Simulation summary

Formula  Space group  Method  Remark  Formation energy referenced to the I4/mmm phases of Cs₂AgAuF₆ and Cs₂AgAuCl₆ [meV atom⁻¹]
Cs2AgAuCl2F4  Fmmm  DFT-PBEsol  doubtful: the cell and its end members may not have kept one structure  25.90